First-principles data

Q: What does r²SCAN give for Nb substituting for vanadium in a sheet of VSe5 (1/6 substitution) (remark: doubtful)?
A: The N(E) within ~0.4 eV of EF is 0.214 states/eV per atom.

Task: estimate the LDA (VWN)+SOC result for Au substituting for Cd in NiCd3 [Pm-3m] (16.7% Au).
Answer: N(E) within ~0.4 eV of EF 0.473 states/eV per atom

Task: estimate the r²SCAN result for monoclinic W3SnS4Se4 [Pm].
Answer: N(E) within ~0.4 eV of EF 0.206 states/eV per atom

Task: estimate the vdW-DF-cx result for tetragonal Na2CuN [P4/mmm].
Answer: N(E) within ~0.4 eV of EF 0.309 states/eV per atom

Q: What does HSE06 give for S substituting for N (next to 3 Hf and 3 Sc) in rhombohedral Sc4Hf3TaN8 [R-3m] (1/16 substitution)?
A: The N(E) within ~0.4 eV of EF is 0.215 states/eV per atom.

Task: estimate the r2SCAN+SOC result for a neutral La vacancy (next to 2 P, 1 Sn and 3 Te) in La4SnPTe2 [P2/m] (32-atom cell).
Answer: N(E) within ~0.4 eV of EF 0.252 states/eV per atom

Q: What does r2SCAN+rVV10 give for Ni substituting for Co in tetragonal Mn3Co [P4/mmm] (1/8 substitution) (remark: doubtful: it relaxed to a cell whose proportions differ from the given one's by over 8%)?
A: The N(E) within ~0.4 eV of EF is 0.716 states/eV per atom, the spin polarisation near the Fermi level is -48.70 %, the net spin magnetisation per cell is 102.5 μ_B and the highest spin magnetic moment among all atomic sites is 4.006 μ_B.

Q: What does r2SCAN+SOC give for orthorhombic YScIr [Pnma]?
A: The N(E) within ~0.4 eV of EF is 0.822 states/eV per atom.

Q: What does GGA-PBEsol give for Zr substituting for La in trigonal MgLaIr2Ge2 [P-3m1] (1/6 substitution)?
A: The N(E) within ~0.4 eV of EF is 0.613 states/eV per atom.

Q: What does HSE12s give for Ca2CuO3 [Immm]?
A: The N(E) within ~0.4 eV of EF is 0.097 states/eV per atom.

Task: estimate the MS-PBEl result for C substituting for N (site 4 of 4) in hexagonal Ta3W4N7 [P-6m2] (C doping level: 4.76%).
Answer: N(E) within ~0.4 eV of EF 0.382 states/eV per atom

Task: estimate the GGA-PBEsol result for monoclinic Sn7GeSi6C2 [Pm].
Answer: N(E) within ~0.4 eV of EF 0.148 states/eV per atom and mixing enthalpy with respect to R3m Ge4Si3C and R3m Sn4Si3C -1.971 meV atom⁻¹

Task: estimate the LDA+U result for Cd substituting for Fe (site 2 of 2) in 6H-BaFeO3 (1/6 substitution).
Answer: N(E) within ~0.4 eV of EF 0.167 states/eV per atom, spin polarisation near the Fermi level 60.46 %, net spin magnetisation per cell 17.99 μ_B and highest spin magnetic moment among all atomic sites 4.099 μ_B

Q: What does vdW-DF-cx give for Au substituting for Mn (3-fold site) in Mn23C6 [Fm-3m] (1 in 23) (remark: doubtful)?
A: The N(E) within ~0.4 eV of EF is 1.065 states/eV per atom, the spin polarisation near the Fermi level is 3.78 %, the net spin magnetisation per cell is 9.008 μ_B and the highest spin magnetic moment among all atomic sites is 2.033 μ_B.

Task: estimate the GGA-PBEsol result for a neutral W-site vacancy in tetragonal W4Cr5 [I4/mmm] (27-atom supercell).
Answer: N(E) within ~0.4 eV of EF 0.783 states/eV per atom

Q: What does GGA-PBEsol give for In substituting for Sn (6-fold site) in hexagonal YV6Sn6 [P6/mmm] (In doping level: 16.7%)?
A: The N(E) within ~0.4 eV of EF is 0.702 states/eV per atom.